Simulation summary

GGA-PBEsol run on As₃Nb₄P (space group Cm), (0 1 0) surface, 3.4 Å thick layer finished: γ_surf = 2.08 J/m^2
GGA-PBEsol run on MgO₂Zn (space group C2/m), (0 1 0) surface, 4.5 Å thick layer finished: γ_surf = 2.06 J/m^2
MEAM (force field) run on CoFe₂Ni (space group I4/mmm), (1 0 0) surface, 7.3 Å thick layer finished: γ_surf = 2.16 J/m^2
revPBE+D3(BJ) run on zinc monoselenide, (1 1 0) surface, 10.0 Å thick layer (remark: doubtful: it includes the strain energy of another functional's geometry) finished: γ_surf = 0.67 J/m^2; vs measured: surface energy = 0.6 J/m² ((110) face, fracture energy, fracture experiments)
CHGNet 0.3.0 (machine-learned potential) run on WIrO4 (space group P-421m), (100) surface, 6.9 Å film finished: γ_surf = 0.88 J/m^2
MEAM (force field) run on AlMg (space group R3̄m), (101̄0) surface, 3.5 Å thick layer finished: γ_surf = 0.60 J/m^2
GGA-PBE run on GaInN₂ (space group R3m), (112̄0) surface, 5.1 Å thick layer finished: γ_surf = 1.34 J/m^2
GGA-PBE run on B2 LiMg, (1 1 0) surface, 19.4 Å thick layer (remark: doubtful: it includes the strain energy of another functional's geometry) finished: γ_surf = 0.68 J/m^2
GGA-PBEsol run on rutile tin(IV) oxide, (1 0 0) surface, 4.8 Å thick layer finished: γ_surf = 1.28 J/m^2
SevenNet-0 (machine-learned potential) run on ThSiO4 (space group I41/amd), (110) surface, 12.6 Å film finished: γ_surf = 1.11 J/m^2
GGA-PBEsol run on RhWO2S2 (space group Cmmm), (010) surface, 4.0 Å film finished: γ_surf = 1.45 J/m^2
GGA-PBE run on ReSi₄V (space group C2/m), (1 0 0) surface, 15.3 Å thick layer (remark: doubtful: it includes the strain energy of another functional's geometry) finished: γ_surf = 2.45 J/m^2